* YOCl (R-3m): r2SCAN+rVV10 ratio of bulk to shear moduli (K/G) 1.91, longitudinal sound velocity v$_L$ 4.24 km/s, shear wave velocity 2.36 km/s, average acoustic velocity 2.63 km/s, Debye temperature (Θ$_D$) 292 K, amorphous limit of the lattice thermal conductivity 0.70 W/m-K
* CaSn4Te5 (Immm): r2SCAN+rVV10 ratio of bulk to shear moduli (K/G) 1.62, longitudinal sound velocity v$_L$ 3.74 km/s, shear wave velocity 2.18 km/s, average acoustic velocity 2.41 km/s, Debye temperature (Θ$_D$) 227 K, amorphous limit of the lattice thermal conductivity 0.45 W/m-K
* TlTbP$_2$Se$_6$ (P2$_1$): r2SCAN+rVV10 ratio of bulk to shear moduli (K/G) 1.90, longitudinal sound velocity v$_L$ 2.96 km/s, shear wave velocity 1.65 km/s, average acoustic velocity 1.83 km/s, Debye temperature (Θ$_D$) 184 K, amorphous limit of the lattice thermal conductivity 0.40 W/m-K
* Mg$_5$PdGa$_4$ (P4/mmm): r2SCAN (remark: metallic, and in good metals electrons carry most of the heat) ratio of bulk to shear moduli (K/G) 3.68, longitudinal sound velocity v$_L$ 4.19 km/s, shear wave velocity 1.87 km/s, average acoustic velocity 2.11 km/s, Debye temperature (Θ$_D$) 240 K, amorphous limit of the lattice thermal conductivity 0.64 W/m-K